ZnO (P63mc) with F on 2.78% of the O sites (1.2×10²¹ cm⁻³), periodic array of neutral dopants, at the undoped r2SCAN lattice, no spin-orbit coupling / r2SCAN (remark: the same calculation in HSE06 missed its lab check) / calculated band gap change of the undoped host at the same electron concentration in a jellium background: -0.025 eV / upward shift of the absorption onset energy (pristine host, same electron density, uniform neutralising background): 1.335 eV / m*_opt (undoped host + jellium, same electron concentration): 0.469 m₀ / unscreened Drude plasma energy with the dopants replaced by jellium at the same free-electron density: 1.86 eV
HfZrO4 (HZO) [Pc, no. 7], nitrogen at an interstitial site (N_i), an ordered alloy, in the lowest form on its migration path / HSE06 (remark: a rival form or path lies close; not checked against measurements) / min eig(P_ij), elastic dipole tensor, q = -3, E_F − E_VBM = 0 (positive for expansion): 3.3 eV / median eigenvalue of P_ij for q = -3 and E_F = E_v (positive = lattice expansion): 14.2 eV / highest principal component of the elastic dipole tensor, P_max (charge state -3, Fermi level at the valence band maximum, positive for expansion of the host): 25.4 eV
A-lanthanum oxide, aluminum on the lanthanum site (Al_La), charge +1, spin 1/2, about Cs symmetry, nucleus: La with 7 O at 2.34 to 2.80 Å, 2.8 Å from the atom with the most spin, mean of 2 alike / PBEsol on HSE06 geometries (remark: the isotropic part lacks core polarization) / ¹³⁹La Fermi contact hyperfine coupling: -6.76 MHz / anisotropic ¹³⁹La hyperfine coupling constant b (A∥ = a + 2b): -0.64 MHz
TiAl3 (titanium trialuminide) [I4/mmm, no. 139], Hf impurity, rich limits set by the pure elements or spontaneous vacancies, ignoring other compounds / RPBE on r²SCAN geometries (remark: the same calculation in r2SCAN missed its lab check; this route is in doubt) / activation energy for Al-vacancy-mediated diffusion at equilibrium under Ti-rich conditions, referenced to the most stable site: 2.73 eV / activation energy for Al-vacancy-mediated diffusion at equilibrium under Al-rich conditions, referenced to the most stable site: 5.19 eV
boron replacing aluminum paired with oxygen replacing nitrogen at the 180-degree domain wall on (10-10) in wurtzite AlN, the zigzag inversion boundary IDB*, charge +1, defect at (0.333, 0.667, 0) and (0.333, 0.667, -0.5) of the non-polar parent's cell, one defect per 93 Å² of wall, wall moving held flat / PBEsol on r²SCAN+rVV10 geometries (remark: not checked against measurements) / barrier to domain-wall motion in the defect-free reference, same wall area: 2.868 eV
zinc-blende SiC (3C, F-43m) containing 7.6×10²⁰ Bi atoms/cm³ in place of 1.56% of the Si atoms, periodic array of neutral dopants, at the undoped r2SCAN lattice, no spin-orbit coupling / TASK on r²SCAN geometries (remark: not checked against measurements) / v_doped/v_undoped (band velocity at the Fermi surface, supercell folding corrected): 0.99 / unfolded-band spectral weight at k_F: 99 % / fraction of the band's weight on bismuth at the Fermi surface: 2.8 % / percentage contribution of the replaced atom to the undoped band at the Fermi level: 1.1 %
S adsorbed on clean Ni(111), coverage 1.6 nm⁻², 0.62 nm² cell / r²SCAN+rVV10 (remark: from a provisional projection; its electronic state is in doubt) / mean ICOHP of the intact Ni–Ni back bonds before modification, for surface Ni bonded to 1 S of the added atoms: -1.09 eV / mean ICOHP of the intact Ni–Ni back bonds after modification, for surface Ni bonded to 1 added S: -0.97 eV
substitutional Cu on the Si site 3.5 Å below the Ni-terminated δ-Ni2Si(100) surface, axes b < a < c / RPBE on rescaled rev-vdW-DF2 geometries (remark: the same calculation in rev-vdW-DF2 missed its lab check on pure metals; the clean slab may be magnetic) / substitution energy E_sub (Cu on the Si site, elemental solid reference states): 1.63 eV